Simulation summary

Task: estimate the DFT-LDA result for SiGe3O8 in P3m1 (remark: doubtful: the cell and its end members may not have kept one structure).
Answer: formation energy referenced to the P63/mmc phases of SiO₂ and GeO₂ 8.981 meV per atom

Task: estimate the MACE-MPA-0+D3(BJ) (machine-learned potential) result for ordered Si₀.₅Ge₀.₅O₂ in P6₃mc, #186 (remark: doubtful: the cell and its end members may not have kept one structure).
Answer: formation energy referenced to the P63/mmc phases of SiO₂ and GeO₂ 3.684 meV per atom